Calculated properties

formula & system & functional & remark & apparent activation energy relative to the gas-phase reactant [eV] \\
\hline
reaction Mo(PhEt)2* → Mo(cyclo[C(CHCH3)CHCHCHCHCH])(PhEt)* + H* on Mo(110) precovered with 9.1 O per nm² & 1.75 nm² cell, PhEt: ethylbenzene & RPBE//rev-vdW-DF2 & any barrier to entering the layer is left out & 1.83 \\
cyclo[CH$_2$CH$_2$CH$_2$CH$_2$CH$_2$CH$_2$]* → cyclo[CH$_2$CH$_2$CH$_2$CH$_2$CH$_2$CH]* + H* on Ru(10$\bar{1}$1) & - & RPBE//rev-vdW-DF2 & - & 1.07 \\